Computed values

PET-OMAD-S (machine-learned potential) gives rhombohedral molybdenum(VI) oxide in R-3m a maximum zone-centre vibrational frequency of the computational cell of 967.9 cm-1.
AM05 predicts that cubic rubidium cadmium bromide in Pm-3m has a maximum zone-centre vibrational frequency of the computational cell of 176.7 cm-1.
DFT (PBEsol) gives an isolated sheet of MoWTe4 (molybdenum tungsten telluride) a maximum zone-centre vibrational frequency of the computational cell of 287.6 cm-1.
PET-MAD-S 1.6+D3(BJ) (machine-learned potential) predicts that monoclinic CaPbI4 (calcium lead iodide) in P2/m has a maximum zone-centre vibrational frequency of the computational cell of 196.0 cm-1 and an energy of mixing ΔE_mix (reference states: PbI2 and CaI2, both in space group P-3m1) of -4.127 meV/atom.
DFT (r2SCAN) gives 3C-SiC in F-43m a maximum zone-centre vibrational frequency of the computational cell of 834.0 cm-1 and an enthalpy of mixing ΔH_mix with respect to pure Fd-3m carbon and Fd-3m silicon of -355.8 meV/atom.
GFN1-xTB (tight binding) predicts that InAl3As4 in P-43m has a maximum zone-centre vibrational frequency of the computational cell of 355.4 cm-1.
DFT (r2SCAN) gives an isolated sheet of In3AlGa2Se6 (indium aluminum gallium selenide) a maximum zone-centre vibrational frequency of the computational cell of 353.0 cm-1.
MACE-MPA-0 (machine-learned potential) predicts that rhombohedral Cd2Al4S7O in R3m has a maximum zone-centre vibrational frequency of the computational cell of 435.1 cm-1 and an energy of mixing ΔE_mix (reference states: CdAl2O4 and CdAl2S4, both in space group Fd-3m) of 87.98 meV/atom.